Calculations on Na2Te (Fm-3m) (+2.4% uniaxial strain along [111], other dimensions held) with PBE+D3(BJ) (remark: doubtful: the cell isn't fully relaxed) yield an energy relative to the unstrained cell of 2.414 meV/atom and a uniaxial stress, positive in tension of 0.972 GPa.
Calculations on HfZrNi2Si4 (Pm) (under biaxial strain of -3% in the (001) plane) with PET-OMat-S (machine-learned potential) yield an energy relative to the unstrained cell of 14.85 meV/atom and a mean in-plane stress, positive in tension of -5.884 GPa.
With PET-MAD-S 1.6 (machine-learned potential), we obtain for CoNiSi4 (C2/m) (+3% uniaxial strain along [001]) an energy relative to the unstrained cell of 7.383 meV/atom and a uniaxial stress, positive in tension of 6.203 GPa.
With DFT (PBE), we obtain for Hg3Zn2Se2Te3 (R3m) (uniaxial [11-20] strain of +2.4%) an energy relative to the unstrained cell of 2.022 meV/atom and a uniaxial stress, positive in tension of 0.896 GPa.
Calculations on ordered MoSe0.5Te1.5 (P3m1) (uniaxial [11-20] strain of +1%) with PBE+D3(BJ) yield an energy relative to the unstrained cell of 0.926 meV/atom and a uniaxial stress, positive in tension of 1.291 GPa.
Calculations on LaYAl2O6 (I-42m) (-2% biaxial strain in the (001) plane) with DFT (PBE) yield an energy relative to the unstrained cell of 9.335 meV/atom and a mean in-plane stress, positive in tension of -7.001 GPa.
With DFT-LDA, we obtain for GeSi5N8 (Pm) (+1.6% biaxial strain in the (010) plane) an energy relative to the unstrained cell of 8.867 meV/atom and a mean in-plane stress, positive in tension of 8.411 GPa.
Calculations on cubic cesium zirconium iodide (under biaxial strain of +1.6% in the (001) plane) with DFT (PBEsol) yield an energy relative to the unstrained cell of 0.949 meV/atom and a mean in-plane stress, positive in tension of 0.217 GPa.
With DFT (PBEsol), we obtain for Sr2AlNbO6 (P4/mmm) (-3% biaxial strain in the (100) plane) an energy relative to the unstrained cell of 27.89 meV/atom and a mean in-plane stress, positive in tension of -13.08 GPa.
Calculations on hafnium silicate (P-6m2) (under biaxial strain of +1% in the (10-10) plane) with DFT (PBEsol) yield an energy relative to the unstrained cell of 1.631 meV/atom and a mean in-plane stress, positive in tension of 1.137 GPa.
Calculations on Ba10N5ClBr4 (R-3m) (uniaxial [11-20] strain of +2.25%) with DFT (PBEsol) yield an energy relative to the unstrained cell of 1.926 meV/atom and a uniaxial stress, positive in tension of 0.976 GPa.
With DFT (r2SCAN), we obtain for ScAl3O6 (Cm) ((100)-plane biaxial strain: +3.6%, cell clamped out of plane) an energy relative to the unstrained cell of 34.64 meV/atom and a mean in-plane stress, positive in tension of 14.33 GPa.
Calculations on Ag2PbAsI (P3m1) (under biaxial strain of +1.5% in the (0001) plane) with PBE+D3 yield an energy relative to the unstrained cell of 1.973 meV/atom and a mean in-plane stress, positive in tension of 0.764 GPa.
With PET-OMat-S (machine-learned potential), we obtain for ReO3-type tungsten trioxide (under biaxial strain of -0.8% in the (110) plane) an energy relative to the unstrained cell of 2.417 meV/atom and a mean in-plane stress, positive in tension of -3.429 GPa.
With r²SCAN+D4, we obtain for In2Ga2Sb3P (R3m) (+4.5% axial strain along [11-20] at fixed cross-section) (remark: doubtful) an energy relative to the unstrained cell of 15.94 meV/atom.
Calculations on 2H-tungsten diselenide ((0001)-plane biaxial strain: -4.5%, cell clamped out of plane) with r²SCAN+rVV10 yield an energy relative to the unstrained cell of 71.47 meV/atom and a mean in-plane stress, positive in tension of -13.50 GPa.